First-principles data

According to r²SCAN+rVV10, a free-standing (001) film of 8 cation layers cut from monoclinic (P21/c) Hf0.5Zr0.5O2 (Hf and Zr in alternate planes, with 2 H2O taken up on each face per 27 Å² cell) (remark: not checked against measurements; sensitive to the arrangement of H) has an average bond length of H2O bonded to 1 cation on the surface with the higher vacuum level of 2.37 Å and a mean Bader charge on H2O coordinated to 1 cation on the higher-vacuum-level side of 0.01 e.